First-principles data

formula	theory	remark	diffusion activation energy along [310], including any defect formation [eV]	diffusion activation energy along [-130], including any defect formation [eV]
Cl diffusion along the Σ5 (001) twist grain boundary in fcc Ir	PBEsol	the same calculation in r2SCAN missed its lab check	2.36	2.36